Simulation summary

Compound; System; Theory; Remark; Spin polarization near the Fermi level [%]; M_tot per cell [μB]; Largest atomic spin magnetic moment [μB]
L11 NiCu; Au incorporated on the Cu sublattice, 6.25% Au-doped; DFT (PBEsol); doubtful; -6.52; 1.061; 0.073